the reaction Rh(CH2CHCH2)(CO)2* → Rh(CH2CHCH2)(CO)* + CO* on Si-terminated MnP-type RhSi(011) (axes b < a < c) precovered with 12.6 H per nm², 1.58 nm² cell | r²SCAN+rVV10//rev-vdW-DF2 (remark: the same calculation in rev-vdW-DF2 missed its lab check on clean surfaces' barriers; the surface itself rearranges; the layer rearranges into a higher form than its reference, and a lower one may exist; no saddle was found on the path; the clean surface's value is doubtful) | shift in the gas-referenced energy maximum of the proposed path relative to the clean surface: 2.05 eV
the reaction RuF5* → RuF4* + F* on Ru/Si-terminated CsCl-type RuSi(110) precovered with 14.4 Si per nm², 0.97 nm² cell | r²SCAN+rVV10//rev-vdW-DF2 (remark: the same calculation in rev-vdW-DF2 missed its lab check on clean surfaces' barriers; no saddle was found on the path; the clean surface's value is doubtful; further bonds break past the saddle) | shift in the gas-referenced energy maximum of the proposed path relative to the clean surface: -1.60 eV